Computed values

crystal & case & theory & remark & result \\
\hline
amorphous HfO2 surface with an OH density of 6.7 nm⁻² & reaction HfCl4 → HfCl3* + Cl* at a full inhibitor layer of benzotriazole (bound by benzotriazole + OH* → C6H4N3* + H2O; 4.2 per nm²), less one molecule per cell,, 1.19 nm² supercell, gas pressure 10 Pa & transition-state theory on ωB97M-V//r²SCAN+rVV10 & not checked against measurements; from a constrained structure, not a true saddle; one patch of a glass that a learned potential made; the top may be a constrained point on the way into the layer; with estimated vibrations & Arrhenius activation energy for reaction from the adsorbed state (250 °C) 0.95 eV; base-10 logarithm of the unimolecular rate constant from the adsorbed state in s⁻¹ at 250 °C 5.3; base-10 logarithm of the per-site forward rate in s⁻¹ at 250 °C, assuming no reverse reaction 2.8 \\
clean (111) facet of Cu & reaction [C4H7O2]* + Hf(NMe2)4 → NMe2* + [C4H7O2]Hf(NMe2)3* (Hf(NMe2)4 = tetrakis(dimethylamido)hafnium) at a full inhibitor layer of butanoic acid (bound by nPrCOOH → C4H7O2* + ½ H2; 6.1 per nm²), less one molecule per cell,, 1.48 nm² supercell, gas pressure 10 Pa & transition-state theory on optB88-vdW//r²SCAN+rVV10 & not checked against measurements; with estimated vibrations & base-10 logarithm of the unimolecular rate constant from the adsorbed state in s⁻¹ at 250 °C -14.8 \\
amorphous SiO2 surface with an OH density of 4.1 nm⁻² & reaction Ru(tmm)(CO)3 → Ru(tmm)(CO)2* + CO (Ru(tmm)(CO)3 = tricarbonyl(trimethylenemethane)ruthenium) at a full inhibitor layer of phenol (bound by phenol + OH* → C6H5O* + H2O; 4.1 per nm²), less one molecule per cell,, 1.45 nm² supercell, gas pressure 10 Pa & transition-state theory on rev-vdW-DF2//r²SCAN+rVV10 & not checked against measurements; a product has no bond to the surface, and might desorb; from a constrained structure, not a true saddle; one patch of a glass that a learned potential made; the constraint may raise the top; the slab has a lower form; with estimated vibrations & lg(r_net / s⁻¹) per site, competing pathways excluded, T = 150 °C -30.8; lg(r_net / s⁻¹) per site, competing pathways excluded, T = 250 °C -25.2; lg(r_net / s⁻¹) per site, competing pathways excluded, T = 350 °C -21.4 \\
clean (0001) facet of Ru & reaction C5H14NSi* → CH2* + C4H12NSi* at a full inhibitor layer of (dimethylamino)trimethylsilane (bound by SiMe3(NMe2) → SiC5H14N* + ½ H2; 1.9 per nm²), surface cell area 1.57 nm² & transition-state theory on r²SCAN+rVV10 & this method missed its lab check on layers' densities and losses; a lower path may exist; faster ways of decomposing weren't searched; the product can fall back, so it assumes a further step that takes 1 s; the products may lie far above their lowest places; with estimated vibrations & lg(r_net / s⁻¹) per site, competing pathways excluded, T = 150 °C 3.0; lg(r_net / s⁻¹) per site, competing pathways excluded, T = 250 °C 2.4; lg(r_net / s⁻¹) per site, competing pathways excluded, T = 350 °C 1.9; lg(r_net / s⁻¹) per site, competing pathways excluded, T = 450 °C 1.5 \\
clean (110) facet of W & bis(cyclopentadienyl)dimethylhafnium adsorbed on a full inhibitor layer of butanethiol (bound by BuSH → C4H9S* + ½ H2; 6.1 per nm²), surface cell area 1.48 nm² & rev-vdW-DF2//r²SCAN+rVV10 & not checked against measurements & energy of molecular adsorption, with negative values meaning bound -0.39 eV \\
amorphous Si3N4 with 4.3 NH2 and 4.3 NH per 100 Å² of surface & reaction Si(NCO)4 → SiC4N4O4* (in which the surface's Si-N bond parts), surface cell area 1.16 nm² & rev-vdW-DF2//r²SCAN+rVV10 & not checked against measurements; its edge-sharing tetrahedra may be unusually reactive; one patch of a glass that a learned potential made; the reference surface relaxed to a lower form; the slab has a lower form; the surface rearranged as it relaxed & ΔE_rxn (separated reactants → adsorbed products) -1.71 eV \\
bare TiN(100) surface & MoO2Cl2 adsorbed on a full inhibitor layer of butanoic acid (bound by nPrCOOH → C4H7O2* + ½ H2; 5.6 per nm²), surface cell area 1.78 nm² & r²SCAN+rVV10 & the adsorbed precursor is ionized, so this holds only at about one per cell & shortest Mo–H distance between the molecule and an inhibitor (Mo in the molecule, H in the inhibitor) 3.02 Å; elevation of the precursor's Mo above the highest non-hydrogen atom of the undisturbed layer 1.3 Å; adsorbate net charge from Bader analysis -0.48 e \\